Computed values

| compound | space group | system | method | remark | smallest-magnitude principal value of the ²⁷Al hyperfine tensor [MHz] | aluminum-27 A-tensor principal value ranked second by magnitude [MHz] | largest-magnitude principal component of A(²⁷Al) [MHz] |
|---|---|---|---|---|---|---|---|
| alpha-Al2O3 | R-3c | C on O's site next to Ca on Al's site, charge -1, spin 1, about C1 symmetry, nucleus: Al with 5 O at 1.87 to 2.03 Å and 1 C at 1.91 Å, 1.91 Å from the atom with the most spin | DFT-HSE06 | the isotropic part lacks core polarization | -29.8 | -32.3 | -33.5 |
| wurtzite AlN | P63mc | B on Al's site next to a vacancy of N, charge 0, spin 1/2, about Cs symmetry, nucleus: Al with 3 N at 1.89 to 1.90 Å, 3.36 Å from the atom with the most spin | DFT-HSE06 | the isotropic part lacks core polarization | 30.1 | 30.7 | 44.1 |